{"formula": "MnCoAlSi", "sg": "F-43m", "xc": "DFT (r2SCAN)", "remark": "doubtful", "density of electronic states g(E) within roughly 0.4 eV on either side of the Fermi level [states/eV per atom]": 0.599}